First-principles data

At the r2SCAN+rVV10 level, strontium molybdate (P21/c) shows a formation energy per atom of -2.75 eV atom⁻¹. Measurements on SrMoO4 (I41/a) find a formation enthalpy of -1544 kJ/mol, or -2.667 eV/atom.
At the SG4 level, barium platinum silicide (Ba2PtSi) (Amm2) (remark: doubtful: it includes the strain energy of another functional's geometry) shows a formation energy per atom of -0.63 eV atom⁻¹.
At the r2SCAN meta-GGA level, YbFe4Ge2 (P42/mnm) (remark: doubtful: it includes the strain energy of another functional's geometry) shows a formation energy per atom of -0.13 eV atom⁻¹.
According to r2SCAN+rVV10, WSnS2Se2 (Cm) has a formation energy per atom of -0.33 eV atom⁻¹.
At the DFT-LDA level, manganese nickel sulfide (MnNi2S6) (C2/m) (remark: doubtful: it includes the strain energy of another functional's geometry) shows a formation energy per atom of -0.43 eV atom⁻¹.
According to DFT (PBEsol), the Ti-Cu-Ag compound Ti4Cu9Ag3 (Pm-3m) has a formation energy per atom of -0.04 eV atom⁻¹.
According to LAK, magnesium zinc phosphide (MgZn2P2) (P-3m1) (remark: doubtful: it includes the strain energy of another functional's geometry) has a formation energy per atom of -0.46 eV atom⁻¹.
At the r2SCAN meta-GGA level, Sn2CdPb2SeTe4 (Amm2) shows a formation energy per atom of -0.40 eV atom⁻¹.